DFT results

crystal	symmetry	functional	Re εr at 633 nm wavelength	absorptive part ε2 of the complex permittivity for 633 nm light
LaNi4Pt	Cmmm	r2SCAN meta-GGA	-5.6	25